With r2SCAN meta-GGA, we obtain for vanadium incorporated on the Si sublattice in Ni3Si (space group Pm-3m, cubic) (remark: not checked against measurements) a solution energy of V relative to bulk V and bulk Si of 0.97 eV. With r2SCAN meta-GGA, we obtain for near-interfacial nitrogen vacancy in the Al2O3/Al0.25Ga0.75N(0001) system (6.1 Å deep in Al0.25Ga0.75N from interface 2, the N-polar (000-1) face of Al0.25Ga0.75N in contact with Al2O3, 4-fold Ga coordinated) (remark: one site in one model; a metastable level in HSE06; not converged with the cell's size; the same calculation in HSE06 missed its lab check) a +3/+2 CTL relative to the Al0.25Ga0.75N VBM of 0.39 eV. With r²SCAN+rVV10, we obtain for the reaction SiH3(NiPr2) → SiH3* + NiPr2* (dissociative adsorption) on clean AlN(10-10) (0.93 nm² surface cell) a new Si-N bond length in the product of 1.66 angstrom and a new N-Al bond length in the product of 2.06 angstrom. With HSE06 on r²SCAN geometries, we obtain for an In atom (bonded to 4 O; 3.14 Å from the defect) at an O vacancy with one H 2.1 Å away (charge -1; as H on metal; the missing O was bonded to 2 Ga and 1 Zn; the metals nearest to the vacant site are Ga at 1.4 Å, Ga at 1.4 Å, Zn at 1.9 Å, Ga at 3.8 Å and In at 3.8 Å) in amorphous InGaZnO4 of low density (5.24 g/cm³) (remark: such values missed their lab check, which had only other elements; a learned potential made the glass; metals trap two of the electrons, and in HSE06 such forms are almost never as stable as charge +1) a ¹¹⁵In quadrupolar coupling constant C_Q of 238 MHz.